First-principles data

## gas-phase dissociative electron attachment e⁻ + Mo(NtBu)H → Mo(NtBu) + H⁻
ωB97M-V//ωB97X-D3(BJ) results
remark: not checked against measurements; a ground state's spin is unsure
0 K thermochemical threshold energy: 2.25 eV

## gas-phase dissociative ionization e⁻ + BMe2(CH2tBu) → BMe(CH2tBu) + CH3⁺ + 2 e⁻
B2GP-PLYP-D3(BJ)//ωB97X-D3(BJ) results
remark: not checked against measurements
0 K thermochemical threshold energy: 13.97 eV

## the gas-phase dissociative ionization e⁻ + NbOF2 → NbF2 + O⁺ + 2 e⁻
B2GP-PLYP-D3(BJ)//ωB97X-D3(BJ) results
remark: not checked against measurements
0 K thermochemical threshold energy: 21.03 eV

## the gas-phase ion-pair formation e⁻ + PH → P⁺ + H⁻ + e⁻
B2GP-PLYP-D3(BJ)//ωB97X-D3(BJ) results
remark: not checked against measurements
0 K thermochemical threshold energy: 12.82 eV

## gas-phase dissociative ionization e⁻ + Al(O)Me → AlO + CH3⁺ + 2 e⁻
CCSD(T)//ωB97X-D3(BJ) results
remark: not checked against measurements
0 K thermochemical threshold energy: 12.93 eV

## gas-phase DEA reaction CH2F + e⁻ → CH2 + F⁻
B2GP-PLYP-D3(BJ)//ωB97X-D3(BJ) results
remark: not checked against measurements
0 K thermochemical threshold energy: 1.73 eV

## the gas-phase dissociative ionization e⁻ + SeO2F → SeOF⁺ + O + 2 e⁻
ωB97M-V//ωB97X-D3(BJ) results
remark: not checked against measurements
0 K thermochemical threshold energy: 12.24 eV

## the gas-phase dissociative electron attachment e⁻ + GaBrI → GaI⁻ + Br
PBE0-D3(BJ)//ωB97X-D3(BJ) results
remark: not checked against measurements
0 K thermochemical threshold energy: 1.22 eV

## gas-phase dissociative electron attachment e⁻ + ZnCpEt → ZnCp + C2H5⁻
ωB97M-V//ωB97X-D3(BJ) results
remark: not checked against measurements
0 K thermochemical threshold energy: 3.07 eV

## gas-phase DEA reaction CrO2I2 + e⁻ → CrO2I + I⁻
ωB97M-V//ωB97X-D3(BJ) results
remark: not checked against measurements; unsure, as CCSD(T) disagrees; the double hybrid and the other functionals disagree
0 K thermochemical threshold energy: -1.45 eV

## gas-phase dissociative electron attachment e⁻ + AlHPh → AlH⁻ + Ph
CCSD(T)//ωB97X-D3(BJ) results
remark: not checked against measurements
0 K thermochemical threshold energy: 2.20 eV

## electron-impact fragmentation of WO2Cl gas into the cation WO2⁺ and the atomic anion Cl⁻
CCSD(T)//ωB97X-D3(BJ) results
remark: not checked against measurements; some of this molecule's thresholds have a large triples correction
0 K thermochemical threshold energy: 9.92 eV

## gas-phase NiF⁺ production via e⁻ + NiF(OH) → NiF⁺ + OH + 2e⁻
B2GP-PLYP-D3(BJ)//ωB97X-D3(BJ) results
remark: not checked against measurements
0 K thermochemical threshold energy: 13.29 eV

## gas-phase NH3⁺ formation via e⁻ + HfCl4(NH3) → HfCl4 + NH3⁺ + 2e⁻
B2GP-PLYP-D3(BJ)//ωB97X-D3(BJ) results
remark: not checked against measurements
0 K thermochemical threshold energy: 11.05 eV

## the gas-phase dissociative ionization e⁻ + NbCl5(PH3) → NbCl4(PH3)⁺ + Cl + 2 e⁻
r²SCAN-D4//ωB97X-D3(BJ) results
remark: not checked against measurements
0 K thermochemical threshold energy: 10.35 eV

## dissociative attachment process e + SiFBr2I → Br + SiFBrI⁻ in the gas phase
B2GP-PLYP-D3(BJ)//ωB97X-D3(BJ) results
remark: not checked against measurements
0 K thermochemical threshold energy: 0.84 eV

## the gas-phase dissociative ionization e⁻ + Rh(CO)(CNMe) → Rh(CNMe) + CO⁺ + 2 e⁻, CNMe: methyl isocyanide
r²SCAN-D4//ωB97X-D3(BJ) results
remark: not checked against measurements
0 K thermochemical threshold energy: 15.90 eV

## process YBr2(g) + e⁻ → YBr(g) + Br⁺(g) + 2e⁻
B2GP-PLYP-D3(BJ)//ωB97X-D3(BJ) results
remark: not checked against measurements
0 K thermochemical threshold energy: 16.05 eV

## gas-phase ion-pair formation e⁻ + MoOCl(OtBu) → MoOCl⁻ + OtBu⁺ (rearranged) + e⁻
B2GP-PLYP-D3(BJ)//ωB97X-D3(BJ) results
remark: not checked against measurements; a ground state's spin is unsure
0 K thermochemical threshold energy: 8.79 eV

## dissociative attachment process e + WH2F2 → F + WH2F⁻ in the gas phase
CCSD(T)//ωB97X-D3(BJ) results
remark: not checked against measurements; a ground state's spin is unsure
0 K thermochemical threshold energy: 4.67 eV

## the gas-phase dissociative ionization e⁻ + SiH(OEt)2 → Si(OEt)2 + H⁺ + 2 e⁻
CCSD(T)//ωB97X-D3(BJ) results
remark: not checked against measurements
0 K thermochemical threshold energy: 15.29 eV

## gas-phase dissociative electron attachment e⁻ + Mo(O)Me → MoMe⁻ + O
ωB97M-V//ωB97X-D3(BJ) results
remark: not checked against measurements
0 K thermochemical threshold energy: 5.40 eV

## the gas-phase dissociative ionization e⁻ + TiCl4(CO) → TiCl4 + CO⁺ + 2 e⁻
r²SCAN-D4//ωB97X-D3(BJ) results
remark: not checked against measurements
0 K thermochemical threshold energy: 13.86 eV

## gas-phase ion-pair formation e⁻ + AlMeBr → AlBr⁺ + CH3⁻ + e⁻
PBE0-D3(BJ)//ωB97X-D3(BJ) results
remark: not checked against measurements
0 K thermochemical threshold energy: 10.60 eV